Simulation summary

crystal  space group  functional  result
C$_{13}$H$_{12}$Br$_{2}$N$_{4}$OPb  P$\bar{1}$, triclinic  r²SCAN+rVV10  EFG tensor eigenvalue V$_{zz}$ for Pb -4.92 ×10²¹ V/m²; quadrupole asymmetry parameter for lead 0.95; EFG tensor eigenvalue V$_{zz}$ for O -14.7 ×10²¹ V/m²; quadrupole asymmetry parameter for oxygen 0.32; modulus of the oxygen nuclear quadrupole coupling e²Qq/h 9.11 MHz; highest pure quadrupole resonance frequency of oxygen 2.68 MHz
SrMgCu$_{2}$Si$_{2}$  P$\bar{3}$m1, trigonal  DFT (r2SCAN)  EFG tensor eigenvalue V$_{zz}$ for Sr -1.68 ×10²¹ V/m²; quadrupole asymmetry parameter for strontium 0.00; modulus of the strontium nuclear quadrupole coupling e²Qq/h 12.4 MHz; highest pure quadrupole resonance frequency of strontium 2.07 MHz; EFG tensor eigenvalue V$_{zz}$ for Mg 0.46 ×10²¹ V/m²; quadrupole asymmetry parameter for magnesium 0.00
SrMnSbO$_{6}$  P312, trigonal  r²SCAN+U  EFG tensor eigenvalue V$_{zz}$ for O 6.38 ×10²¹ V/m²; quadrupole asymmetry parameter for oxygen 0.63; modulus of the oxygen nuclear quadrupole coupling e²Qq/h 3.95 MHz; highest pure quadrupole resonance frequency of oxygen 1.11 MHz
Ta$_{2}$MoPd  P4/mmm, tetragonal  DFT (r2SCAN)  EFG tensor eigenvalue V$_{zz}$ for Ta 6.87 ×10²¹ V/m²; quadrupole asymmetry parameter for tantalum 0.00; modulus of the tantalum nuclear quadrupole coupling e²Qq/h 526 MHz; highest pure quadrupole resonance frequency of tantalum 113 MHz; EFG tensor eigenvalue V$_{zz}$ for Mo 5.66 ×10²¹ V/m²; quadrupole asymmetry parameter for molybdenum 0.00
V$_{3}$Cr$_{2}$B$_{6}$  Cmmm, orthorhombic  DFT (r2SCAN)  EFG tensor eigenvalue V$_{zz}$ for Cr -2.01 ×10²¹ V/m²; quadrupole asymmetry parameter for chromium 0.73; modulus of the chromium nuclear quadrupole coupling e²Qq/h 7.31 MHz; highest pure quadrupole resonance frequency of chromium 3.96 MHz
CsGaAsH  P3m1, trigonal  r²SCAN+rVV10  EFG tensor eigenvalue V$_{zz}$ for Cs -9.43 ×10²¹ V/m²; quadrupole asymmetry parameter for cesium 0.00; modulus of the cesium nuclear quadrupole coupling e²Qq/h 0.782 MHz; highest pure quadrupole resonance frequency of cesium 0.168 MHz; EFG tensor eigenvalue V$_{zz}$ for Ga -4.12 ×10²¹ V/m²; quadrupole asymmetry parameter for gallium 0.00
Y2MgAl2  Cmmm  DFT (r2SCAN)  EFG tensor eigenvalue V$_{zz}$ for Al 1.99 ×10²¹ V/m²; quadrupole asymmetry parameter for aluminum 0.30; modulus of the aluminum nuclear quadrupole coupling e²Qq/h 7.04 MHz; highest pure quadrupole resonance frequency of aluminum 2.08 MHz
CuAuSeS3  P21/m  DFT (r2SCAN)  EFG tensor eigenvalue V$_{zz}$ for Cu -1.54 ×10²¹ V/m²; quadrupole asymmetry parameter for copper 0.25; modulus of the copper nuclear quadrupole coupling e²Qq/h 8.21 MHz; highest pure quadrupole resonance frequency of copper 4.14 MHz; EFG tensor eigenvalue V$_{zz}$ for Se -36.0 ×10²¹ V/m²; quadrupole asymmetry parameter for selenium 0.08
La$_{2}$Ni$_{3}$IrSi$_{4}$  P$\bar{4}$m2, tetragonal  DFT (r2SCAN)  EFG tensor eigenvalue V$_{zz}$ for La -2.57 ×10²¹ V/m²; quadrupole asymmetry parameter for lanthanum 0.80; modulus of the lanthanum nuclear quadrupole coupling e²Qq/h 12.8 MHz; highest pure quadrupole resonance frequency of lanthanum 2.56 MHz
SrLa$_{3}$Al$_{8}$  P3m1, trigonal  DFT (r2SCAN)  EFG tensor eigenvalue V$_{zz}$ for Sr 0.93 ×10²¹ V/m²; quadrupole asymmetry parameter for strontium 0.00; modulus of the strontium nuclear quadrupole coupling e²Qq/h 6.83 MHz; highest pure quadrupole resonance frequency of strontium 1.14 MHz
V4Mn5Ru  P4/mmm  DFT (r2SCAN)  EFG tensor eigenvalue V$_{zz}$ for Ru -6.45 ×10²¹ V/m²; quadrupole asymmetry parameter for ruthenium 0.00; modulus of the ruthenium nuclear quadrupole coupling e²Qq/h 71.8 MHz; highest pure quadrupole resonance frequency of ruthenium 21.5 MHz
TlHg$_{3}$F$_{7}$  C2/m, monoclinic  DFT (r2SCAN)  EFG tensor eigenvalue V$_{zz}$ for Tl 13.3 ×10²¹ V/m²; quadrupole asymmetry parameter for thallium 0.78
Cu$_{2}$AuPS$_{4}$  I$\bar{4}$2m, tetragonal  DFT (r2SCAN)  EFG tensor eigenvalue V$_{zz}$ for Cu -1.02 ×10²¹ V/m²; quadrupole asymmetry parameter for copper 0.00; modulus of the copper nuclear quadrupole coupling e²Qq/h 5.40 MHz; highest pure quadrupole resonance frequency of copper 2.70 MHz; EFG tensor eigenvalue V$_{zz}$ for P -0.078 ×10²¹ V/m²; quadrupole asymmetry parameter for phosphorus 0.00
K3TlS3  C2/m  r²SCAN+rVV10  EFG tensor eigenvalue V$_{zz}$ for Tl 28.9 ×10²¹ V/m²; quadrupole asymmetry parameter for thallium 0.58
SrFeAl$_{11}$  C2/m, monoclinic  DFT (r2SCAN)  EFG tensor eigenvalue V$_{zz}$ for Sr -1.34 ×10²¹ V/m²; quadrupole asymmetry parameter for strontium 0.35; modulus of the strontium nuclear quadrupole coupling e²Qq/h 9.86 MHz; highest pure quadrupole resonance frequency of strontium 1.63 MHz; EFG tensor eigenvalue V$_{zz}$ for Fe 0.85 ×10²¹ V/m²; quadrupole asymmetry parameter for iron 0.01
ordered K$_{0.5}$Na$_{0.5}$S  P$\bar{6}$2m, hexagonal  r²SCAN+rVV10  EFG tensor eigenvalue V$_{zz}$ for K -0.80 ×10²¹ V/m²; quadrupole asymmetry parameter for potassium 0.26; modulus of the potassium nuclear quadrupole coupling e²Qq/h 1.16 MHz; highest pure quadrupole resonance frequency of potassium 0.589 MHz; EFG tensor eigenvalue V$_{zz}$ for Na 0.147 ×10²¹ V/m²; quadrupole asymmetry parameter for sodium 0.82
RbCdAuS$_{2}$  Pcca, orthorhombic  r²SCAN+rVV10  EFG tensor eigenvalue V$_{zz}$ for S 5.19 ×10²¹ V/m²; quadrupole asymmetry parameter for sulfur 0.06; modulus of the sulfur nuclear quadrupole coupling e²Qq/h 8.72 MHz; highest pure quadrupole resonance frequency of sulfur 4.36 MHz
FeNi5  Amm2  DFT (r2SCAN)  EFG tensor eigenvalue V$_{zz}$ for Fe -2.36 ×10²¹ V/m²; quadrupole asymmetry parameter for iron 0.20
EuGa  C2/m  DFT (r2SCAN)  EFG tensor eigenvalue V$_{zz}$ for Ga 2.57 ×10²¹ V/m²; quadrupole asymmetry parameter for gallium 0.04; modulus of the gallium nuclear quadrupole coupling e²Qq/h 10.6 MHz; highest pure quadrupole resonance frequency of gallium 5.32 MHz
Sc$_{4}$PtC$_{2}$  Cmcm, orthorhombic  DFT (r2SCAN)  EFG tensor eigenvalue V$_{zz}$ for C 0.62 ×10²¹ V/m²; quadrupole asymmetry parameter for carbon 0.36
Ba$_{3}$LaInS$_{6}$  R$\bar{3}$c, rhombohedral  r²SCAN+rVV10  EFG tensor eigenvalue V$_{zz}$ for Ba 4.74 ×10²¹ V/m²; quadrupole asymmetry parameter for barium 0.47; modulus of the barium nuclear quadrupole coupling e²Qq/h 27.1 MHz; highest pure quadrupole resonance frequency of barium 14.0 MHz; EFG tensor eigenvalue V$_{zz}$ for La -14.1 ×10²¹ V/m²; quadrupole asymmetry parameter for lanthanum 0.00
Fe$_{2}$BP$_{3}$O$_{12}$  P6$_{3}$/m, hexagonal  r²SCAN+U  EFG tensor eigenvalue V$_{zz}$ for Fe 0.24 ×10²¹ V/m²; quadrupole asymmetry parameter for iron 0.00; EFG tensor eigenvalue V$_{zz}$ for B 2.37 ×10²¹ V/m²; quadrupole asymmetry parameter for boron 0.00; modulus of the boron nuclear quadrupole coupling e²Qq/h 2.33 MHz; highest pure quadrupole resonance frequency of boron 1.16 MHz
Tl$_{3}$U$_{3}$ZrS$_{8}$  R$\bar{3}$m, rhombohedral  r²SCAN+rVV10  EFG tensor eigenvalue V$_{zz}$ for Tl -6.69 ×10²¹ V/m²; quadrupole asymmetry parameter for thallium 0.64; EFG tensor eigenvalue V$_{zz}$ for Zr -0.76 ×10²¹ V/m²; quadrupole asymmetry parameter for zirconium 0.00; modulus of the zirconium nuclear quadrupole coupling e²Qq/h 3.25 MHz; highest pure quadrupole resonance frequency of zirconium 0.975 MHz
MgAg$_{2}$Ga$_{8}$  C2/m, monoclinic  DFT (r2SCAN)  EFG tensor eigenvalue V$_{zz}$ for Mg -0.86 ×10²¹ V/m²; quadrupole asymmetry parameter for magnesium 0.65; modulus of the magnesium nuclear quadrupole coupling e²Qq/h 4.16 MHz; highest pure quadrupole resonance frequency of magnesium 1.16 MHz; EFG tensor eigenvalue V$_{zz}$ for Ag 4.46 ×10²¹ V/m²; quadrupole asymmetry parameter for silver 0.88